Computed values

| crystal | case | theory | remark | spin-up minus spin-down s-electron count in the atomic PAW sphere [electrons] | p spin population ρp inside the atom's PAW sphere [electrons] | d-orbital spin population in the atom's PAW sphere [electrons] |
|---|---|---|---|---|---|---|
| amorphous InGaZnO4 (cooled at 3 K/ps) | In atom (neighbours O at 2.12, 2.13, 2.14, 2.15, 2.27 and 2.32 Å; nearest metal Ga at 3.18 Å; 4.86 Å from the defect) at an O vacancy (charge +1; the missing O was bonded to 2 In and 1 Zn; nearest metals Zn at 1.9 Å, In at 2.0 Å, In at 2.0 Å, Ga at 3.3 Å and Zn at 3.6 Å) | HSE06 on r2SCAN geometries | a learned potential made the glass; this form is never the stable one in HSE06 | 0.005 | 0.004 | 0.002 |